DFT results

We ran r²SCAN+rVV10 on the band of the bend of SH bonded to three Zn (the higher in wavenumber of 2 such; one mode per cell) at the reacting site after the step S-H* + HfCl4 → S-HfCl3* + HCl on ZB ZnS(110) at a coverage of 1 H₂S per top-layer Zn (2/3 as H₂S*, 1/3 as SH* + H*) (1.2 nm² supercell) (remark: the product may have lower forms) and found that its vibrational frequency in the harmonic approximation is 672 1/cm and its harmonic frequency of the deuterated isotopologue (D replacing H) is 484 1/cm.